NiGe(010)/Ge(001) interface with interstitial F (sheet concentration of 1.55×10¹⁴ atoms/cm²) was studied in r2SCAN meta-GGA (remark: another sort of site lies lower; the Fermi level reaches a band edge; a lone dopant may differ; an idealized interface; this method failed its lab check), where its shift of the electron barrier (doped less clean) equals -0.14 eV.

WTe2 on WSTe was studied in HSE06 with r²SCAN's spin-orbit shift, where its theoretical lower sheet's gap equals 1.649 eV and its theoretical upper sheet's gap equals 1.139 eV.

Within r²SCAN+rVV10, bcc Ta(110) with a cubic ZrIr₃(110) overlayer is found to have a work of separation of 6.05 J/m², a shortest distance across of 2.51 Å and a contact potential of -0.22 eV.

Within HSE06 + spin-orbit coupling, the interface of Ge with Zn₀.₉₃₇₅Hg₀.₀₆₂₅Se (substrate: GaAs(110)) (remark: this method failed a lab check: barrier for electrons) is found to have an electron barrier from the first layer into the second of -0.029 eV.